crystal  space group  system  method  result
α-Al2O3  R-3c  -2.4% biaxial strain in the (0001) plane  GGA-PBE  relative change in the (0001) interplanar spacing 1.167 %
trigonal Pb$_2$SnTi$_3$O$_9$  P-3m1  -  GGA-PBEsol  C$_{13}$ 125.4 GPa; C$_{33}$ 320.4 GPa; C$_{44}$ 94.68 GPa; Poisson's ratio ν$_H$ in the Hill approximation 0.284; isotropic aggregate V$_P$ 6.484 km/s; isotropic aggregate V$_S$ 3.562 km/s
Cr4MnSi3  I4/mcm  -  GGA-PBE  unit cell dimension a 5.992 Å; c-axis length 10.87 Å
tetragonal YSc$_2$InN$_4$  I4/mmm  +0.75% uniaxial strain along [100]  PET-MAD-S 1.6 (machine-learned potential)  E$_{strained}$ − E$_{unstrained}$ 0.594 meV per atom; σ$_{uniaxial}$ (tensile > 0) 2.012 GPa
monoclinic YGa$_3$Al$_2$N$_6$  Cm  -  PET-OMAD-S (machine-learned potential)  frequency of the lowest Γ-point optical mode (negative values denote imaginary frequencies) 90.30 cm-1
tetragonal Cs$_2$Pb$_2$Cl$_3$Br$_3$  P4mm  -  GGA-PBEsol  unit cell dimension a 5.744 Å; c-axis length 11.62 Å; density 4.445 g/cc; ⟨d$_{NN}$⟩ 3.033 Å; min. Cs–1NN distance 3.677 Å; maximum first-shell bond length around cesium 4.148 Å
orthorhombic TaNbO$_5$  Pmm2  -  HSE  theoretical smallest valence-to-conduction band gap at the same k-point 3.976 eV
orthorhombic HfWO$_5$  Pmn2$_1$  -  PET-OMat-S (machine-learned potential)  cell volume per atom 14.6 Å³/atom